With ωB97M-V//r2SCAN+rVV10, we obtain for the reaction O-H* + Mo(C6H6)2 → O-Mo(C6H6)(C6H6·H)* on methyl-functionalized amorphous SiO2 (model of SiOCH) with 2.8 Si-CH3/nm² and 1.4 OH/nm² (1.45 nm² cell) (remark: r2SCAN+rVV10 missed its lab check on barriers; a lower path may exist; a structure isn't fully relaxed; one patch of a glass that a learned potential made; the slab may have a lower form) a TS energy relative to separated reactants of 0.99 eV. Calculations on H_i in amorphous Ga2O3 (180-atom sample no. 4, Fermi level at the conduction band minimum, against ½H2) with r²SCAN (remark: a learned potential made the glass; not checked against measurements) yield a defect formation energy at the lowest-energy site, q = +1 of -0.22 eV and a minimum E_form over sites (q = -1, non-hydride structures omitted at q = -1) of -0.04 eV. With r²SCAN, we obtain for an isolated [100] nanowire with a diameter of 1.01 nm, made of W [No. 229] (16 atoms per repeat) (remark: not checked against measurements) an E − E_bulk per atom at 0 K of 1.488 eV/atom and an excess energy normalized by the nominal surface area at 0 K of 3.78 J/m^2. With r²SCAN, we obtain for an In atom (neighbours O at 2.03, 2.13, 2.17 and 2.21 Å; H at 1.78 Å; nearest metal Zn at 3.01 Å; 1.78 Å from the defect) at an O vacancy holding one H (charge +1; as H on metal; the missing O was bonded to 3 In; nearest metals In at 2.0 Å, In at 2.1 Å, In at 2.3 Å, Zn at 3.1 Å and In at 3.1 Å) in InGaZnO4 with an amorphous structure (remark: not checked against measurements; a learned potential made the glass; without the cell's charged background, about 0.2 eV higher per unit of positive charge; with the core hole its sign may differ) a ΔE_B(In 1s, initial state) with respect to the pristine-film In average of 0.15 eV and a change in the atom's initial-state In 1s binding energy on introducing the defect of 0.31 eV. Calculations on the gas-phase dissociative electron attachment e⁻ + GaMe2(NHMe) → GaMe(NHMe)⁻ + CH3 with ωB97M-V//ωB97X-D3(BJ) (remark: not checked against measurements) yield a thermochemical reaction threshold ΔE(0 K) of 2.06 eV. With transition-state theory on r2SCAN+rVV10 (no better than guessing on published processes), we obtain for the initial uptake of HfI4 after the inhibitor aniline (100 Pa; a full layer wherever it stays) on bare tungsten(110) versus amorphous SiO2, OH coverage 4.1 nm⁻² (precursor at 10 Pa) (remark: this method missed its lab check on sticking probabilities; first steps on ideal surfaces, not a film's selectivity; one patch of a glass that a learned potential made; the reference surface relaxed to a lower form; the slab has a lower form; this approach missed its lab check on selectivity; uptake on W(110) may be too high) a log10 of the ratio of the uptake rate on W(110) to that on SiO2 at 150 °C of 0.0, a log10 of the ratio of the uptake rate on W(110) to that on SiO2 at 250 °C of 0.0 and a log10 of the ratio of the uptake rate on W(110) to that on SiO2 at 350 °C of 0.0. With rev-vdW-DF2//r2SCAN+rVV10, we obtain for methoxytrimethylsilane adsorbed on amorphous Al2O3 surface with an OH density of 7.2 nm⁻² (1.11 nm² cell) (remark: not checked against measurements; one patch of a glass that a learned potential made; the slab has a lower form) a molecular E_ads, negative for exothermic adsorption of -1.05 eV. With r2SCAN on HSE06 geometries, we obtain for a vacancy of Ga in wurtzite GaN [P63mc] (charge 0, spin 3/2, about C3v symmetry, nucleus: Ga with 4 N at 1.92 to 1.95 Å, 1.92 Å from the atom with the most spin, mean of 3 alike) (remark: the isotropic part lacks core polarization; in a test radical the isotropic part was over 25% off the all-electron value) a gallium-69 contact hyperfine constant of -31.0 MHz and an axial hyperfine coupling constant b of ⁶⁹Ga (with A∥ = a + 2b) of 0.96 MHz.